DFT results

r²SCAN on r²SCAN+rVV10 geometries gives a Ti atom (in C4H13N2OTi; bonded to O and 2 N, and to O of the surface) of the adsorbed product of the step O-Ti(NMe2)3* + OH → O-Ti(NMe2)2(OH)* + NMe2 (earlier: Ti(NMe2)4 binds at O-H and loses NMe2 as HNMe2) on hydroxylated anatase TiO2(001) at a terminal OH coverage of 4.7 nm⁻² (adsorbate coverage of 0.78 per nm²) (remark: the real surface's full reconstruction is left out; the product may have lower forms) a Bader charge on Ti in the ground state of 2.11 e, a final-state Bader charge of Ti, including the core-hole charge of 1.87 e and an adsorbate's uptake of Bader electrons in response to core ionisation (overstates the charge transfer) of 0.23.
r²SCAN gives the complex formed by a Ti-on-Si substitution and a F interstitial in 4H-SiC (4H polytype, charge +1, on the Si site with 4 C at 1.88 to 1.89 Å, atom: Ti with 1 F at 1.86 Å, 4 C at 1.99 to 2.11 Å and 3 Si at 2.55 Å, part of the defect) a ground-state Bader charge of Ti of 1.75 e.